With r²SCAN+rVV10, we obtain for I replacing Sb (I_Sb) in ordered Ga₀.₅Al₀.₅Sb (space group P4̄m2) (an ordered alloy) a nearest-neighbour distance dNN of I (neighbour: Al), charge 0 of 2.78 Å and a distance of the I atom from the lattice site, charge 0 of 0.08 Å.